Computed values

## CaAuPtGe2 [I-4m2]
DFT (r2SCAN) results
density of states within about 0.2 eV of the Fermi level: 0.401 states/eV per atom
Drude plasma energy (mean over directions): 5.671 eV
Drude plasma energy (in the basal plane): 5.513 eV
Drude plasma energy (along c): 5.974 eV
resistivity times mean free path, ρλ (mean over directions): 12.52 10⁻¹⁶ Ω m²
resistivity times mean free path, ρλ (in the basal plane): 12.43 10⁻¹⁶ Ω m²

## PdCuSc2 [Fm-3m]
AM05 results
density of states within about 0.2 eV of the Fermi level: 0.710 states/eV per atom
mean Fermi velocity: 5.076 10⁵ m/s

## Ga2Sb [P63/mmc], [0001] axis strained uniaxially by -1.2%
MVS results
remark: doubtful
density of states within about 0.2 eV of the Fermi level: 0.329 states/eV per atom

## MgVGe [P4/nmm]
DFT (LDA) results
density of states within about 0.2 eV of the Fermi level: 0.515 states/eV per atom

## SrLaAg2Sn2 [P-3m1]
DFT-PBEsol results
density of states within about 0.2 eV of the Fermi level: 0.463 states/eV per atom
shear modulus (Hill average): 29.81 GPa
Young's modulus (Hill average): 74.73 GPa
elastic constant C11: 117.6 GPa
elastic constant C12: 29.57 GPa
elastic constant C13: 35.23 GPa

## La2Y2Sn2O [I4/mmm]
DFT (LDA) results
density of states within about 0.2 eV of the Fermi level: 1.033 states/eV per atom

## WMoRuNi [Pmmm]
HISS results
density of states within about 0.2 eV of the Fermi level: 0.377 states/eV per atom
mean Fermi velocity: 7.274 10⁵ m/s

## Ga4N3As [Pmm2]
r2SCAN+SOC results
density of states within about 0.2 eV of the Fermi level: 0.064 states/eV per atom

## Hf2Ti3Ir [R-3m]
DFT (r2SCAN) results
density of states within about 0.2 eV of the Fermi level: 1.253 states/eV per atom

## HfZn [P4/nmm]
DFT-PBEsol results
density of states within about 0.2 eV of the Fermi level: 0.679 states/eV per atom
mean Fermi velocity: 3.478 10⁵ m/s

## SrNi2As2 [I4/mmm]
PBEsol+SOC results
density of states within about 0.2 eV of the Fermi level: 0.647 states/eV per atom

## LaNi2P2 [I4/mmm]
DFT (r2SCAN) results
density of states within about 0.2 eV of the Fermi level: 0.356 states/eV per atom

## CaCdSi [P4/nmm], on the lattice of CaMgSi
vdW-DF3-opt1 results
density of states within about 0.2 eV of the Fermi level: 0.215 states/eV per atom

## BaGe2Sn3 [P6/mmm]
optB88-vdW results
density of states within about 0.2 eV of the Fermi level: 0.472 states/eV per atom

## MgPtGa3 [I4mm]
DFT (r2SCAN) results
density of states within about 0.2 eV of the Fermi level: 0.319 states/eV per atom
Drude plasma energy (mean over directions): 6.293 eV
Drude plasma energy (in the basal plane): 7.013 eV
Drude plasma energy (along c): 4.524 eV
resistivity times mean free path, ρλ (mean over directions): 12.09 10⁻¹⁶ Ω m²
resistivity times mean free path, ρλ (in the basal plane): 9.964 10⁻¹⁶ Ω m²

## YNi3ZnAl [P2/m]
HSE12s+SOC results
density of states within about 0.2 eV of the Fermi level: 0.472 states/eV per atom